Computed values

Formula & Symmetry & Method & Volume [Å³ per atom] \\
\hline
C5 Si1 Sn2 & No. 25 & vdW-DF2 & 15.1 \\
Ba1 Mg2 Si2 Sr1 & No. 99 & DFT (PBEsol) & 26.3 \\